ordered Hf0.375Ti0.625Si (Pm, monoclinic); GGA-PBE; formation enthalpy: -0.77 eV/atom
Ge2Si5C5 (Cm, monoclinic); MACE-MPA-0 (machine-learned potential) (remark: doubtful: it relaxed to a cell whose proportions differ from the given one's by over 8%); formation enthalpy: 0.49 eV/atom
NbMoO5 (I4mm, tetragonal); r²SCAN (remark: doubtful: it includes the strain energy of another functional's geometry); formation enthalpy: -2.34 eV/atom
Pt6InSb (P4/mmm, tetragonal); PET-MAD-S 1.6 (machine-learned potential); formation enthalpy: -0.33 eV/atom
IrLi3N (Pm-3m, cubic); GGA-PBE; formation enthalpy: 0.36 eV/atom
InB4P5 (Cm, monoclinic); PET-OMAD-S (machine-learned potential); formation enthalpy: -0.19 eV/atom
Ga7P6As (R3m); PET-OMAD-S (machine-learned potential); formation enthalpy: -0.39 eV/atom
Sc3AlO6 (Cm, monoclinic); revTPSS (remark: doubtful: it includes the strain energy of another functional's geometry); formation enthalpy: -3.31 eV/atom
WReS4 (P-6m2); r²SCAN (remark: doubtful: it includes the strain energy of another functional's geometry); formation enthalpy: -0.61 eV/atom
NbTi2O6 (P-3m1, trigonal); r2SCAN+D3(BJ)-ATM (remark: doubtful: it includes the strain energy of another functional's geometry); formation enthalpy: -2.94 eV/atom
Hf2TiGeO8 (P2, monoclinic); r²SCAN; formation enthalpy: -3.20 eV/atom
ordered VS1.5Te0.5 (P3m1, trigonal); vdW-DF-cx (remark: doubtful: it includes the strain energy of another functional's geometry); formation enthalpy: -0.90 eV/atom
Ti3Nb3Al2C4 (P3m1, trigonal); GGA-PBE; formation enthalpy: -0.73 eV/atom
Ti2SiGe (Immm); r²SCAN; formation enthalpy: -0.49 eV/atom
In4AlP4Bi (Cm, monoclinic); GGA-PBE; formation enthalpy: -0.19 eV/atom
ordered PtSi0.25Ge0.75 (Pm, monoclinic); GGA-PBE; formation enthalpy: -0.51 eV/atom
Ti2HgN2 (P4mm, tetragonal); DFT-LDA; formation enthalpy: -1.08 eV/atom
Ru4Pb3Si (R3, rhombohedral); SCAN; formation enthalpy: 0.31 eV/atom
LiCu7O4 (C2/m, monoclinic); MACE-MPA-0 (machine-learned potential); formation enthalpy: -0.67 eV/atom
L12 Fe3Pd (Pm-3m, cubic); PET-OMat-S (machine-learned potential); formation enthalpy: 0.07 eV/atom
TiMoS4 (P-6m2, hexagonal); PBE+D3(BJ); formation enthalpy: -1.13 eV/atom
TaMoN2 (P-3m1, trigonal); GGA-PBEsol; formation enthalpy: -0.86 eV/atom
Cu6InSn (P4/mmm, tetragonal); MACE-MPA-0 (machine-learned potential); formation enthalpy: 0.03 eV/atom
TiGeO4 (P-42_1m, tetragonal); r²SCAN (remark: doubtful: it includes the strain energy of another functional's geometry); formation enthalpy: -2.56 eV/atom